{"compound": "Rh3Ni2", "space_group": "R-3m", "method": "SevenNet-l3i5 (machine-learned potential)", "elastic constant C44 [GPa]": 73.09, "Poisson's ratio (Hill average)": 0.351, "longitudinal speed of sound in a polycrystal [km/s]": 5.901, "transverse speed of sound in a polycrystal [km/s]": 2.826, "elastic Debye temperature [K]": 400.7}